First-principles data

crystal & space group & case & theory & remark & result \\
\hline
metal-insulator-metal structure with Pt(111) electrodes and an amorphous Al2O3 dielectric & - & O atom (bonded to 3 Al at 1.81 to 1.84 Å; 4.4 Å into the amorphous Al2O3 from the electrode's outer plane) in a stack & r2SCAN ΔSCF & atoms' shifts narrowly missed their lab check; one small model of the interface; the shift's zero is unsure by a few tenths of an eV & ΔEB(O 1s) relative to the a-Al2O3 average taken 3–5.5 Å from the metal electrode 0.43 eV \\
amorphous Ga-Zn oxide (Ga:Zn = 2:1) & - & O atom (neighbours Zn at 1.83 Å (which has 3 O), Zn at 1.87 Å (4 O), Zn at 1.89 Å (4 O)), defect-free, quenched sample 6 & r2SCAN ΔSCF & not checked against measurements; a learned potential made the glass & core-electron binding energy shift ΔCEBE of O 1s from the O mean in the defect-free film -1.05 eV \\
orthorhombic Hf0.5Zr0.5O2 between W(001) electrodes with 6.0 more O per nm² & - & O atom (bonded to 1 W at 2.03 Å and 2 Zr at 2.12 to 2.15 Å; 3.1 Å from the defect's centre; 2.2 Å into the orthorhombic Hf0.5Zr0.5O2 from the electrode's outer plane that the polarization points towards) at N on O's site (in the electrode's outer plane that the polarization points towards) in a stack & LAK ΔSCF on r2SCAN geometries & atoms' shifts narrowly missed their lab check; one small model of the interface; the stack has a lower, rebuilt form; includes a wider rearrangement of the stack; atoms move off their sites; the shift's zero is unsure by a few tenths of an eV & ΔEB(O 1s) relative to the mean defect-free o-Hf0.5Zr0.5O2 line at 3–5.5 Å from the metal -0.05 eV \\
adsorbate-free Cu (100) facet & - & O atom (bonded to H and C) of intact adsorbed HCOOH, 0.99 nm⁻² coverage & PBEsol ΔSCF on r2SCAN+rVV10 geometries & not checked against measurements & O 1s CLS with the bare substrate's work function added, vs. gaseous HCOOH (O site bonded to H and C) -2.44 eV \\
a-InGaO (In:Ga = 1:5) & - & O atom (neighbours Ga at 1.88 Å (which has 3 O), Ga at 1.91 Å (5 O), In at 2.03 Å (6 O); 3.67 Å from the defect) at an O vacancy holding one H (charge -1; as H on metal; the missing O was bonded to 3 Ga; nearest metals Ga at 1.4 Å, Ga at 1.9 Å, Ga at 2.0 Å, Ga at 3.2 Å and Ga at 3.5 Å) & HSE06 ΔSCF on r2SCAN geometries & not checked against measurements; a learned potential made the glass; metals trap two of the electrons, and in HSE06 such forms are almost never as stable as charge +1; without the cell's charged background, about 0.2 eV higher per unit of positive charge & core-electron binding energy shift ΔCEBE of O 1s from the O mean in the defect-free film -0.50 eV \\
HfO2/SiO2 on Si(001) & - & O atom (bonded to 3 Hf at 2.00 to 2.12 Å; 2.6 Å from the defect's centre; 4.5 Å into the amorphous HfO2 from the SiO2/HfO2 interface nearest the channel's upper face) at an O vacancy (charge +2; 3.5 Å into the amorphous HfO2 from the SiO2/HfO2 interface nearest the channel's upper face) in a stack & r2SCAN ΔSCF on HSE06 geometries & atoms' shifts narrowly missed their lab check; one small model of the interface; atoms move off their sites; the defect has rebonded away from its first site; a final state kept from drawing electrons into an empty level & ΔEB(O 1s) relative to the same atom in the defect-free system 0.11 eV \\
baddeleyite (zirconia) & - & F-Ga pair (F_i–Ga_Zr), charge -2, on the O site with 3 Zr at 2.05 to 2.16 Å, atom: O with 1 Ga at 1.91 Å, 2 Zr at 2.07 to 2.08 Å and 1 F at 2.38 Å, 1.9 Å from the defect & HSE06 ΔSCF on r2SCAN geometries & such values missed their lab check & O 1s binding energy shift with respect to the corresponding site in the pristine bulk -0.36 eV; O 1s core-level shift with respect to the site-averaged pristine bulk value -0.61 eV \\
simulation model 2 of a non-crystalline SiO2 layer over non-crystalline InGaZnO4 & - & O atom (bonded to 1 H at 0.97 Å, 2 Zn at 2.00 to 2.10 Å and 1 In at 2.24 Å; bonded to the added H; 2.6 Å into the amorphous InGaZnO4 from the interface) at an O vacancy with added H and F (charge +2; 0.9 Å into the amorphous InGaZnO4 from the interface) in a stack & r2SCAN ΔSCF on HSE06 geometries & atoms' shifts narrowly missed their lab check; one small model of the interface & core-level shift (CLS) of O 1s from its mean binding energy inside the pristine (defect-free) amorphous InGaZnO4 2.62 eV \\
ordered Hf0.5Zr0.5O2 & #7 & H-La pair (H_i–La_Zr), polar orthorhombic phase, Hf and Zr in alternate (001) planes, charge -2, atom: O with 2 Hf at 2.05 to 2.28 Å, 1 Zr at 2.17 Å, 1 La at 2.32 Å and 2 O at 2.37 to 2.38 Å, 2.3 Å from the defect & r2SCAN ΔSCF & such values missed their lab check & O 1s binding energy shift with respect to the corresponding site in the pristine bulk -0.38 eV; O 1s core-level shift with respect to the site-averaged pristine bulk value -0.60 eV; O 1s initial-state CLS vs. the equivalent site in defect-free bulk -0.40 eV; core-hole screening component of the oxygen 1s XPS chemical shift vs. the same crystallographic site in the defect-free crystal 0.02 eV \\
amorphous InGaZn4O7 capped with amorphous Al2O3 & - & O atom (bonded to 2 Al at 1.73 to 1.78 Å and 1 Zn at 1.91 Å; 2.9 Å from the defect's centre; 0.8 Å into the amorphous Al2O3 from the interface) at an O vacancy with added 2 H (charge +2; 0.1 Å into the amorphous Al2O3 from the interface) in a stack & HSE06 ΔSCF & atoms' shifts narrowly missed their lab check; one small model of the interface; includes a wider rearrangement of the stack; atoms move off their sites & core-level shift (CLS) of O 1s from its mean binding energy inside the pristine (defect-free) amorphous Al2O3 0.40 eV \\
a-InZnO (In:Zn = 5:1) & - & O atom (neighbours Zn at 1.98 Å (which has 4 O), In at 2.11 Å (5 O), In at 2.22 Å (6 O), In at 2.26 Å (4 O); 2.67 Å from the defect) at an O vacancy holding one H (charge +1; as H on metal; the missing O was bonded to 4 In; nearest metals In at 2.0 Å, In at 2.4 Å, In at 2.4 Å, In at 2.9 Å and In at 3.4 Å) & r2SCAN ΔSCF & not checked against measurements; a learned potential made the glass; without the cell's charged background, about 0.2 eV higher per unit of positive charge & core-electron binding energy shift ΔCEBE of O 1s from the O mean in the defect-free film 0.67 eV \\
α-cristobalite SiO2(101) with 4.9 Q³ silanols/nm² & - & O atom (in C3H9O4Si; bonded to C and Si; accepting an H bond from O) of the adsorbed product of the step O-SiMe2(OMe)* + O3 → O-SiMe(OMe)(OOOMe)* (earlier: SiMe2(OMe)2 binds at O-H and loses OMe as MeOH), 0.61 nm⁻² coverage & r2SCAN ΔSCF on r2SCAN+rVV10 geometries & not checked against measurements; the product may have lower forms & core-level O 1s binding-energy shift (relative to O bonded to C and Si in gaseous SiMe2(OMe)2) 0.83 eV; initial-state part of the O 1s shift (relative to O bonded to C and Si in gaseous SiMe2(OMe)2) 1.49 eV; final-state (screening) part of the O 1s shift (relative to O bonded to C and Si in gaseous SiMe2(OMe)2) -0.66 eV \\